Within HSE06+D3, trigonal GaSe (gallium selenide) [P-3m1, no. 164] is found to have a ΔEf of -0.7 eV/atom. In experiments on GaSe (phase not stated), the formation enthalpy is -146.4 kJ/mol (298 K).
Within r2SCAN meta-GGA, monoclinic Zn14As2S17 [Cm, no. 8] is found to have a ΔEf of -0.8 eV/atom.
orthorhombic KBeB3N4 [Pmm2, no. 25] was studied in r2SCAN meta-GGA, where its ΔEf equals -1.2 eV/atom.
orthorhombic CdInPS [Pmn2_1, no. 31] was studied in HSE06 hybrid DFT, where its ΔEf equals -0.5 eV/atom.
Within r2SCAN+rVV10, monoclinic Sb2O3 (antimony trioxide) [P2_1, no. 4] is found to have a ΔEf of -1.4 eV/atom. As measured, Sb2O3 (cubic, Fd-3m) has a formation enthalpy of -708.8 kJ/mol (298 K).
spinel-type HgAl2Se4 was studied in r2SCAN+rVV10, where its ΔEf equals -0.8 eV/atom.
rhombohedral CdInSbTe [R3m, no. 160] was studied in r2SCAN+rVV10, where its ΔEf equals -0.3 eV/atom.
tetragonal CdI2 (cadmium iodide) [P4_2/nmc, no. 137] was studied in optB86b-vdW, where its ΔEf equals -0.5 eV/atom. In experiments on CdI2 (phase not stated), the formation enthalpy is -48.83 kcal/mol (from solid iodine).
MgHfIr2 [Fm-3m] was studied in r2SCAN meta-GGA, where its ΔEf equals -0.9 eV/atom.
orthorhombic Tl2Se2S [Cmc2_1, no. 36] was studied in r2SCAN+rVV10, where its ΔEf equals -0.2 eV/atom.
Within r2SCAN meta-GGA, γ-titanium monohydride [P4_2/mmc, no. 131] is found to have a ΔEf of -0.4 eV/atom.
Within r2SCAN meta-GGA, Mo5Ge3 [I4/mcm] is found to have a ΔEf of -0.1 eV/atom.